crystal	symmetry	case	method	remark	work function [eV]
HfAuIn intermetallic	Cmcm	(001) surface, 6.8-Å-thick slab	DFT-HSE06	-	3.6
Ir3Zn	Imm2	(100) surface, 5.4 Å film	DFT (LDA)	-	4.9
CoNiSi4	Pmmn	(100) surface, 7.5 Å film	DFT-r2SCAN	-	5.1
niobium sulfide NbS2	R3m	isolated sheet, 2-layer stack	rVV10	-	5.5
CoSn4 intermetallic	Ccce	(110) surface, 10.9-Å-thick slab	DFT-PBEsol	-	4.2
Ta2CS2	-	Nb substituting for Ta in a sheet, 1 in 14	rev-vdW-DF2	-	5.6
FeCoNi3 intermetallic	I4mm	(110) surface, 6.9-Å-thick slab	DFT-PBEsol	-	4.8
ordered GaTe0.5Se0.25S0.25	-	neutral vacancy on the Ga sublattice (V_Ga) (site 6 of 8) in a sheet, supercell of 32 atoms	DFT-PBEsol	doubtful	5.2